| Crystal | Space group | System | Theory | Remark | Result |
|---|---|---|---|---|---|
| K3Ta(O2)4 | I-42m | compare: mixture | LDA | - | volume in LDA 13.78 Å³ per atom; formation energy in LDA -1.721 eV per atom |
| CsF3 | I4/mcm | - | r²SCAN with independent particles and HSE06's gap, where absorption reaches 1 per μm | by direct transitions alone, 0.05 eV above the indirect gap | photon energy at which absorption reaches 1 per μm 4.50 eV |
| CsBr4Cl | Cmcm | - | an independent-particle absorption spectrum (r²SCAN+rVV10, shifted to HSE06's gap) | - | birefringence at 589 nm 0.913; refractive index at 589 nm 2.20; theoretical height of the onset of absorption above the band gap 0.42 eV |
| antiperovskite K3OBr | - | - | r²SCAN+rVV10, averaged at 300 K | - | mean hole mass 1.83 mₑ |